Compound, Space group, System, Method, Remark, Result
gaseous Rh((CH3)3CNH)Cl2, -, -, ωB97M-V//ωB97X-D3(BJ), a ground state's spin is unsure, 2S + 1 of the lowest-energy spin state 3
first transition state in the aqueous cleavage of the Si-O bond of SiF3-OAl(OH)2(H2O) (a cluster model of a silicate of Al) by OH⁻, -, "3 further explicit waters, etchant at 1 mol/L, associative path; at this point: Si-O forms", ωB97M-V/SMD//B3LYP-D4, -, Si-O Wiberg bond order (bond to the leaving group) 0.89; IAO net charge q(Si) of the central atom 2.07 e; q_IAO(leaving O) -1.06 e; Wiberg bond order of the Si–O bond being formed 0.12
clean hexagonal La₂O₃(0001) surface, -, "reaction La* + 3 HCl(g) + 2 CO(g) → La vacancy holding 3 H + LaCl3(CO)2(g) at a top La atom (originally bonded to 6 O), 1.20 nm² slab cell", HSE06-D3(BJ)//r2SCAN+rVV10, not checked against measurements; the last uptake includes an O atom's return to its site, ΔE_rxn per atom removed (overall reaction) -1.89 eV
amorphous Ga-Zn-O with Ga:Zn = 1:1, -, "Zn atom (bonded to 4 O at 1.94 to 2.06 Å), pristine, quenched model 6", HSE06 on r2SCAN geometries, such values missed their lab check; a learned potential made the glass, ⁶⁷Zn C_Q -14.5 MHz
sapphire (aluminum oxide), -, "F_O-Hf_Al complex, lowest-energy configuration for each charge state", HSE06 hybrid DFT, not checked against measurements, "relaxation volume (charge state -1, electron reservoir at the VBM) 15.2 Å³; V_rel (q = -1, EF = CBM) 7.0 Å³"
dissociation of adsorbed CoH(PF₃)₄ into adsorbed Co(PF₃)₄ and H on Co/Si-terminated CoSi(100) at a preadsorbed Si coverage of 14.1 nm⁻², -, slab cell with a surface area of 1.56 nm², RPBE//rev-vdW-DF2, the surface itself rearranges; the clean surface's value is doubtful, "ΔEa,app (covered − clean), with gas-phase reference states -0.13 eV"
HfO₂/SiO₂/Si₀.₇₅Ge₀.₂₅(001) (channel strained to Si), -, Hf atom (bonded to 6 O at 1.97 to 2.20 Å; 4.9 Å into the amorphous HfO2 from the SiO2/HfO2 interface nearest the channel's upper face) in a stack, r2SCAN ΔSCF on HSE06 geometries, atoms' shifts narrowly missed their lab check; one small model of the interface; the alloy is an ordered stand-in; a final state kept from drawing electrons into an empty level; the frozen core made Hf's shifts 21% too large in test molecules, Hf 4f binding energy shift relative to the average inside the amorphous HfO₂ 0.05 eV
CuPd(100) surface, Pm3̄m, "relaxed 1×1 slab with Cu and Pd terminations, thickness 17.9 Å, interlayer spacing at the cut 1.49 Å, Pd-terminated surface, Cu at a depth of 1.46 Å from the outermost atom", r2SCAN meta-GGA, -, atomic displacement along the outward surface normal from the bulk-truncated position -0.02 Å; lateral atomic relaxation from the bulk-truncated position 0.00 Å; Bader charge 0.28 e; minimum Cu-Pd distance 2.562 Å